Calculated properties

monoclinic Al2Ti7O15 (C2/m, No. 12), (001) slab, terminated by 2 O over Ti by r²SCAN -> work function Φ 3.18 eV
tetragonal Sc2TiRh5B2 (P4/mbm, No. 127), (100) slab, terminated by Sc over Rh by r²SCAN -> work function Φ 4.15 eV
Ba3Fe2PtO9 (C2/m), (100) surface, ending in half a plane of Fe over Fe and Ba2O6 by r²SCAN -> work function Φ 4.18 eV
monoclinic Ca2Fe9O13 (C2/m, No. 12), (001) slab, terminated by a half layer of CaO over O by r²SCAN -> work function Φ 2.95 eV
orthorhombic NbRuB (Pmma, No. 51), (001) slab, terminated by B over 2 Ru by r²SCAN -> work function Φ 4.82 eV
Bi-IV (Cmce), (101) surface, ending in Bi over Bi and Bi by r²SCAN+rVV10 -> work function Φ 4.00 eV; vs experiment: Bi (R-3m): work function 4.22 eV (relatively uncertain, photoemission)
rhombohedral Sr2LaMg9 (R-3m, No. 166), (01-12) slab, terminated by 3 Mg over Sr by r²SCAN -> work function Φ 3.14 eV
tetragonal TaMoN (P4/nmm, No. 129), (100) slab, terminated by TaMoN over TaMoN by r²SCAN -> work function Φ 3.84 eV
cubic Nd4MgIr (F-43m, No. 216), (111) slab, terminated by 3 Nd over Mg by r²SCAN -> work function Φ 2.78 eV
cubic BaIrP (P213, No. 198), (111) slab, terminated by a half layer of Ba over Ir by r²SCAN -> work function Φ 3.16 eV
monoclinic BaCaSb4 (Pm, No. 6), (10-2) slab, terminated by a half layer of Sb over Sb and CaSb by r²SCAN+rVV10 -> work function Φ 3.95 eV
CuGeAsSe (R3m), (01-12) surface, ending in AsSe over CuGe by r²SCAN -> work function Φ 5.80 eV
hexagonal MoAl5 (P6322, No. 182), (10-10) slab, terminated by 4 Al over MoAl3 by r²SCAN -> work function Φ 3.89 eV
LaNi3Al9 (R32), (0001) surface, ending in 3 Al over 3 Ni by r²SCAN -> work function Φ 4.38 eV
Ta3As (C2/c), (100) surface, ending in Ta over Ta and Ta by r²SCAN -> work function Φ 3.49 eV
tetragonal AgCuZnGeTe4 (I-4, No. 82), (110) slab, terminated by AgCuTe2 over Te by r²SCAN+rVV10 -> work function Φ 5.31 eV
hexagonal TmCuGe (P63/mmc, No. 194), (10-10) slab, terminated by a half layer of Tm over CuGe by r²SCAN -> work function Φ 2.56 eV
tetragonal MnCuAs (P4/nmm), (111) surface, ending in As over Mn by r²SCAN -> work function Φ 4.37 eV
Y6Co2Ga (Immm), (101) surface, ending in YCo over 2 Y by r²SCAN -> work function Φ 3.35 eV
monoclinic Ti5N2 (C2/c, No. 15), (301) slab, terminated by Ti over Ti3N2 by r²SCAN -> work function Φ 3.10 eV
rhombohedral Sr3BiO6 (R-3, No. 148), (11-20) slab, terminated by O over Sr by r²SCAN -> work function Φ 4.83 eV
Sr2MgPt4Sn3 (P-4m2), (101) surface, ending in 2 Sr over PtSn by r²SCAN -> work function Φ 2.26 eV
orthorhombic Zr2Te (Pnma, No. 62), (101) slab, terminated by Zr over Zr, Zr, 2 Te and Zr by r²SCAN -> work function Φ 3.29 eV
hexagonal Hf6PtAl2 (P-62m, No. 189), (10-10) slab, terminated by Hf over Al, Hf and Hf by r²SCAN -> work function Φ 3.77 eV
rhombohedral Li2BaMg2Si2 (R-3m, No. 166), (10-11) slab, terminated by Li over Si by r²SCAN -> work function Φ 2.51 eV
A15 Nb3Pt, (111) slab, terminated by a half layer of Pt over 3 Nb by r²SCAN -> work function Φ 3.86 eV
DyAu3Al7 (R-3c), (01-12) surface, ending in half a plane of Al over Au, Al and Dy by r²SCAN -> work function Φ 4.39 eV
Ca2Cu2Ga (Immm), (101) surface, ending in half a plane of Cu over Ca by r²SCAN -> work function Φ 3.33 eV
hexagonal La2In (P-6m2, No. 187), (0001) slab, terminated by a half layer of La over LaIn by r²SCAN -> work function Φ 2.75 eV
HfTi2Pt4Sb4 (I-42m), (101) surface, ending in half a plane of Sb over Pt by r²SCAN -> work function Φ 4.50 eV
triclinic Cu2V6O15 (P-1, No. 2), (001) slab, terminated by 2 V over 2 O by r²SCAN -> work function Φ 4.30 eV
hexagonal GdAuSn (P63mc, No. 186), (10-12) slab, terminated by a half layer of Au over Sn by r²SCAN -> work function Φ 3.56 eV